{"formula": "orthorhombic InBr(010)/cubic Ge(100) interface", "xc": "r2SCAN+rVV10", "work per unit area to separate the interface into two free surfaces [J/m^2]": 0.784, "minimum interfacial distance [Å]": 2.66, "interface dipole potential step ΔV [eV]": -0.538}
{"formula": "Ni2ZrGe", "sg": "P6_3/mmc", "xc": "r²SCAN", "shear modulus of elasticity [GPa]": 85, "E [GPa]": 221}
{"formula": "Pa-3 SrN2O6(100) on P4/nmm CaHI(001)", "xc": "r2SCAN+rVV10", "work per unit area to separate the interface into two free surfaces [J/m^2]": 0.147, "minimum interfacial distance [Å]": 3.35, "interface dipole potential step ΔV [eV]": 0.151}
{"formula": "In0.25Ga0.75N/Al0.375Ga0.625N heterostructure, (0001) orientation, at the in-plane lattice constant of ZnO", "xc": "HSE06+SOC", "remark": "this method failed a lab check: barrier for holes", "valence band offset of In0.25Ga0.75N with respect to Al0.375Ga0.625N [eV]": 0.351}
{"formula": "TiTe5", "sg": "Cmcm", "xc": "r2SCAN+rVV10", "ρ [g/cc]": 5.94, "signed distance to the hull of all other phases (positive above) [meV per atom]": 5, "cohesive energy per atom [eV per atom]": 3.32, "electronic density of states at the Fermi level N(EF) [per eV per atom]": 0.11}
{"formula": "cubic Ar(111)/rhombohedral Sb2Te3(0001) interface", "xc": "r2SCAN+rVV10", "work per unit area to separate the interface into two free surfaces [J/m^2]": 0.118, "minimum interfacial distance [Å]": 3.95, "interface dipole potential step ΔV [eV]": -0.0872}
{"formula": "cubic PbSe(100)/hexagonal BN(0001) heterojunction, coincidence cell 2", "xc": "r2SCAN+rVV10 with HSE06 band edges", "valence band offset of PbSe with respect to BN [eV]": 2.35, "conduction band offset of PbSe with respect to BN [eV]": -2.85}
{"formula": "2L-Nb2CSe2", "xc": "r2SCAN+rVV10", "normal stiffness per unit area [GPa/nm]": 62.3, "interlayer shear force constant per unit area [GPa/nm]": 14.5, "interlayer distance between facing atomic planes [Å]": 3.23}
{"formula": "face-centered cubic Ag(111)/hexagonal Al5C3N(0001) interface", "xc": "r2SCAN+rVV10", "minimum interfacial distance [Å]": 2.67, "interface dipole potential step ΔV [eV]": 1.16}
{"formula": "WSi2N4 on ZrNCl", "xc": "r2SCAN+rVV10 with HSE06 band edges", "conduction band offset of WSi2N4 with respect to ZrNCl [eV]": 1.62}
{"formula": "Y2Ge2O7", "sg": "P4_32_12", "xc": "r²SCAN", "ρ [g/cc]": 5.02, "signed distance to the hull of all other phases (positive above) [meV per atom]": 8, "cohesive energy per atom [eV per atom]": 6.11}
{"formula": "B1 NaI(110)/tetragonal CuGaSe2(110) interface", "xc": "r2SCAN+rVV10", "work per unit area to separate the interface into two free surfaces [J/m^2]": 0.293, "minimum interfacial distance [Å]": 2.77, "interface dipole potential step ΔV [eV]": -1.14}
{"formula": "high-temperature BaSiO3(001)/hexagonal MoS2(0001) heterojunction", "xc": "r2SCAN+rVV10 with HSE06 band edges", "valence band offset of BaSiO3 with respect to MoS2 [eV]": -1.20, "conduction band offset of BaSiO3 with respect to MoS2 [eV]": 3.81}
{"formula": "cubic PbTe(110)/cubic CdTe(110) interface, coincidence cell 2", "xc": "r2SCAN+rVV10", "work per unit area to separate the interface into two free surfaces [J/m^2]": 0.685, "minimum interfacial distance [Å]": 2.86, "interface dipole potential step ΔV [eV]": -0.378}
{"formula": "fluorite-type RaF2(111)/cubic Si(111) heterojunction", "xc": "r2SCAN+rVV10 with HSE06 band edges", "valence band offset of RaF2 with respect to Si [eV]": -2.94, "conduction band offset of RaF2 with respect to Si [eV]": 3.75}
{"formula": "Zr3InC2 MAX phase", "xc": "r2SCAN+rVV10", "r2SCAN+rVV10 work of adhesion Wad with Ru(0001) [J/m^2]": 4.86}